At the MACE-MPA-0 (machine-learned potential) level, the Ba-Mg-Al-Ga compound Ba2Mg2AlGa5 (space group C222) shows a shear modulus (Hill average) of 27.40 GPa, a Young's modulus (Hill average) of 67.72 GPa, a highest zone-centre vibration of the computed cell of 225.0 cm⁻¹, an energy of mixing from BaMgGa3 and BaMgAl3 in the I-4m2 structure of -20.25 meV/atom, a Poisson's ratio (Hill average) of 0.236 and a longitudinal speed of sound in a polycrystal of 4.079 km/s.

According to GFN1-xTB (tight binding), B6NP5 (space group Pmm2) has a shear modulus (Hill average) of 108.8 GPa, a Young's modulus (Hill average) of 272.3 GPa, a Poisson's ratio (Hill average) of 0.252, a Vickers hardness (empirical estimate) of 16.43 GPa, a longitudinal speed of sound in a polycrystal of 10.50 km/s and a transverse speed of sound in a polycrystal of 6.049 km/s.

According to MACE-MPA-0 (machine-learned potential), Y5Sc3O4 (space group C2) has a shear modulus (Hill average) of 43.69 GPa, a Young's modulus (Hill average) of 113.0 GPa, a highest zone-centre vibration of the computed cell of 389.6 cm⁻¹, an energy of mixing from Sc2O and Y2O in the I41/amd structure of 49.82 meV/atom, a Poisson's ratio (Hill average) of 0.293 and a longitudinal speed of sound in a polycrystal of 5.560 km/s.

According to PET-OMat-S (machine-learned potential), the Mn-Fe-Co-Ni compound MnFe3Co2Ni2 (space group C222) has a shear modulus (Hill average) of 67.75 GPa, a Young's modulus (Hill average) of 169.6 GPa, a highest zone-centre vibration of the computed cell of 298.9 cm⁻¹, an energy of mixing from Mn2CoNi and Fe2CoNi in the I-4m2 structure of 13.32 meV/atom, a Poisson's ratio (Hill average) of 0.251 and a longitudinal speed of sound in a polycrystal of 4.914 km/s.

According to rigid-ion Morse (force field), Sr3Mg2CoO6 (strontium magnesium cobalt oxide) (space group C2) has a shear modulus (Hill average) of 21.77 GPa, a Young's modulus (Hill average) of 59.76 GPa, a highest zone-centre vibration of the computed cell of 662.9 cm⁻¹, an energy of mixing from SrMgO2 and SrCoO2 in the P3121 structure of 0.005 meV/atom, a Poisson's ratio (Hill average) of 0.373 and a longitudinal speed of sound in a polycrystal of 5.110 km/s.

According to MACE-MPA-0 (machine-learned potential), CdAl4P4Te (space group R3m) has a shear modulus (Hill average) of 27.45 GPa, a Young's modulus (Hill average) of 73.83 GPa, an elastic constant C11 of 123.8 GPa, an elastic constant C12 of 56.30 GPa, an elastic constant C13 of 51.42 GPa and an elastic constant C33 of 150.3 GPa.

At the MACE-MPA-0 (machine-learned potential) level, the Co-Ni compound CoNi4 (space group Immm) shows a shear modulus (Hill average) of 104.0 GPa, a Young's modulus (Hill average) of 269.0 GPa, a Poisson's ratio (Hill average) of 0.294, a longitudinal speed of sound in a polycrystal of 6.319 km/s, a transverse speed of sound in a polycrystal of 3.415 km/s and an elastic Debye temperature of 511.1 K.

At the PET-MAD-S 1.6+D3(BJ) (machine-learned potential) level, potassium trifluorostannate(II) (space group P21/m) shows a shear modulus (Hill average) of 12.88 GPa, a Young's modulus (Hill average) of 32.51 GPa, a Poisson's ratio (Hill average) of 0.262, a longitudinal speed of sound in a polycrystal of 3.257 km/s, a transverse speed of sound in a polycrystal of 1.849 km/s and an elastic Debye temperature of 229.6 K.

According to DFT-PBEsol, Ba3As2 (space group P-3m1) has a shear modulus (Hill average) of 15.02 GPa, a Young's modulus (Hill average) of 39.22 GPa, an elastic constant C11 of 57.31 GPa, an elastic constant C12 of 31.09 GPa, an elastic constant C13 of 21.22 GPa and an elastic constant C33 of 45.51 GPa.

According to PET-OMat-S (machine-learned potential), ordered Hf2.5Ti0.5Sn (space group I4/mmm) has a shear modulus (Hill average) of 33.17 GPa, a Young's modulus (Hill average) of 90.02 GPa, an elastic constant C11 of 168.4 GPa, an elastic constant C12 of 46.14 GPa, an elastic constant C13 of 97.63 GPa and an elastic constant C33 of 125.1 GPa.

According to DFT (LDA), LiSnAs (lithium tin arsenide) (space group R-3m) has a shear modulus (Hill average) of 30.62 GPa, a Young's modulus (Hill average) of 75.32 GPa, an elastic constant C11 of 94.92 GPa, an elastic constant C12 of 33.99 GPa, an elastic constant C13 of 26.27 GPa and an elastic constant C33 of 64.99 GPa.

At the PET-MAD-S 1.6 (machine-learned potential) level, Cs2SCl4Br2 (space group I4/mmm) shows a shear modulus (Hill average) of 6.97 GPa, a Young's modulus (Hill average) of 17.32 GPa, an elastic constant C11 of 22.63 GPa, an elastic constant C12 of 4.66 GPa, an elastic constant C13 of 7.99 GPa and an elastic constant C33 of 15.30 GPa.